DFT results

Formula & Case & Theory & Remark & Result \\
\hline
Ir(Me-amd)(CO)₂/SiH₃CH₃ thermal ALD of IrSi on Si-terminated IrSi(011) (b < a < c setting) & doses: 10 Pa for 2 s then 100 Pa for 10 s, with 5 s purges, Me-amd: N,N'-dimethylacetamidinate & a mean-field microkinetic model on r2SCAN+rVV10//rev-vdW-DF2 (worse than guessing on published processes) & this model missed its lab check; growth from the precursor alone may be false; the precursor already loosens a ligand as it lands; the model has no sink for the precursor's carbon, so any that stays limits growth; unlimited, CVD-like growth from an endless supply of gas, off the film's composition, with solid C favoured & net Ir atom uptake per ALD cycle at 300 °C 1.3 atoms/nm²; net Si atom uptake per ALD cycle at 300 °C 2.1 atoms/nm²; net Ir atom uptake per ALD cycle at 400 °C 29 atoms/nm²; net Si atom uptake per ALD cycle at 400 °C 48 atoms/nm² \\
Ir(C2H4)2Cp/H₂ thermal ALD process for Ir on Ir(111) & doses: 10 Pa for 2 s then 100 Pa for 10 s, with 5 s purges & a mean-field microkinetic model on optB88-vdW//rev-vdW-DF2 (worse than guessing on published processes) & this model missed its lab check; the model has no sink for the precursor's carbon, so any that stays limits growth; self-limited growth, with solid C favoured & net Ir atom uptake per ALD cycle at 400 °C 1.8 atoms/nm² \\